Simulation summary

Within rev-vdW-DF2, the cleavage of NH2* into NH* and H* on the Al/Cu-terminated (101) surface of θ-phase CuAl2 is found to have a N-H distance in the transition state (breaking bond) of 1.52 Å, a magnitude of the transition state's imaginary frequency (rigid slab) of 1256 cm-1, a net Bader charge on the adsorbate in the transition state of -1.29 e and a zero-point correction to the forward barrier of -0.22 eV.